r²SCAN+rVV10 gives the reaction Ru(chd)(CO)2* + H2 → Ru(chd)(CO)(H2)* + CO (with further changes of bonds) on AlN(0001), with NH2 on three in four of the top Al atoms and NH3 on the rest, carrying the product of Ru(chd)(CO)3 → Ru(chd)(CO)2* + CO (surface cell area 1.00 nm²) (remark: not checked against measurements; a higher saddle may lie on the way; other bonds change too; the ligand could probably leave far faster unaided; the polar slab has an unscreened field; the reference surface relaxed to a lower form; the saddle may be that of another motion; the surface rearranged as it relaxed) a largest barrier from a minimum on the path itself of 2.64 eV.
rev-vdW-DF2//r²SCAN+rVV10 predicts that the reaction C8H17S* + H2O → OctSH + OH* at a full inhibitor layer of 1-octanethiol (bound by OctSH → C8H17S* + ½ H2; 6.1 per nm²) on clean W(110) (surface cell area 1.48 nm²) (remark: r2SCAN+rVV10 missed its lab check on layers' densities and losses; a higher saddle may lie on the way; other bonds change too) has a largest barrier from a minimum on the path itself of 0.74 eV.
rev-vdW-DF2//r²SCAN+rVV10 gives the reaction O-H* + MoOCl4 → O-MoOCl3* + HCl on hydroxylated rutile SnO2(110), with 4.7 terminal OH and 4.7 bridging OH per nm² (surface cell area 1.29 nm²) (remark: r2SCAN+rVV10 missed its lab check on barriers; a higher saddle may lie on the way; a lower path may exist; other bonds change too; sensitive to the slab's thickness; the products lie above the transition state; the saddle covers only an earlier part of the step; the saddle covers only part of the step; the saddle may be that of another motion) a largest barrier from a minimum on the path itself of 0.17 eV.